Simulation summary

| crystal | symmetry | method | formation energy from the elements [eV/atom] | expt. |
|---|---|---|---|---|
| ilmenite NaBiO₃ | - | r²SCAN+rVV10 | -1.32 | - |
| EuCuSF | P4/nmm | DFT-r2SCAN | -2.26 | - |
| spinel MgAl₂S₄ | - | DFT-PBEsol | -1.23 | - |
| Bi₂ThO₄Cl₂ | I4/mmm, tetragonal | r²SCAN+D4 | -2.37 | - |
| HoPtIn | P-62m, hexagonal | DFT-r2SCAN | -1.14 | - |
| PrCuGaGe₂ | I4mm, tetragonal | DFT-r2SCAN | -0.46 | - |
| KLiPt₃Ga₄ | P4/mmm, tetragonal | DFT-PBE | -0.53 | - |
| NaAlTe₂ | I-42d, tetragonal | r²SCAN+rVV10 | -0.80 | - |
| SrSnP | P4/nmm | r²SCAN+rVV10 | -0.89 | - |
| Ba₅Ta₂Nb₂O₁₅ | P-3m1, trigonal | DFT-r2SCAN | -3.25 | - |
| Li₄TeI₂ | P-3m1, trigonal | r²SCAN+rVV10 | -1.21 | - |
| cubic perovskite AgMgF₃ | Pm-3m, cubic | DFT-r2SCAN | -2.76 | - |
| half-Heusler TbNiBi | - | DFT-r2SCAN | -0.78 | - |
| InSiS₃ | C2/m, monoclinic | HSE06+D3 | -0.71 | - |
| K4OBr2 | I4/mmm | DFT-r2SCAN | -1.64 | - |
| hexagonal Pd₂Si | - | DFT-r2SCAN | -0.68 | formation enthalpy = -240 kJ/mol (298 K) |
| ThSnI₆ | P2₁/m, monoclinic | r²SCAN+rVV10 | -1.08 | - |
| TiMoRu₂As₂ | P2₁/m, monoclinic | DFT-r2SCAN | -0.49 | - |
| LaYNi₄ | F-43m, cubic | r²SCAN+rVV10 | -0.30 | - |
| CaBeGe | P4/nmm, tetragonal | r²SCAN+rVV10 | -0.46 | - |
| Na₂LiLaV₂O₈ | P-3m1, trigonal | DFT-r2SCAN | -2.74 | - |
| LiSrHfPd | P4/nmm, tetragonal | DFT-r2SCAN | -0.30 | - |
| Li2MgGeO4 | P21/c | DFT-r2SCAN | -2.35 | - |
| PbCrO₄ | I4₁/a, tetragonal | r²SCAN+rVV10 | -1.79 | PbCrO4 (P21/c): formation enthalpy = -930.9 kJ/mol (298.15 K) |